Calculated properties

At the r2SCAN meta-GGA level, Rh_Cu in a-Cu50Zr50 (averaged over sites) (remark: this method missed its lab check; a learned potential made the glass; some hops end in hardly any well; sites were chosen for an easy hop of the host's atom) shows an E_a(vacancy hop) − E_a(Cu self-hop), from barrier difference minus vacancy binding of -0.14 eV. At the r2SCAN meta-GGA level, Mo on Cu's site in amorphous Cu50Zr50 (mean over sites) (remark: this method missed its lab check; a learned potential made the glass; some hops end in hardly any well; some hops differ from the host atom's; only 1 site gave a value; sites were chosen for an easy hop of the host's atom) shows an E_a(vacancy hop) − E_a(Cu self-hop), from barrier difference minus vacancy binding of -0.55 eV. According to PBEsol on r2SCAN geometries, W on Cu's site in amorphous Cu50Ta50 (mean over sites) (remark: the same calculation in r2SCAN missed its lab check; a learned potential made the glass; only 1 site gave a value; sites were chosen for an easy hop of the host's atom) has an E_a(vacancy hop) − E_a(Cu self-hop), from barrier difference minus vacancy binding of 0.14 eV.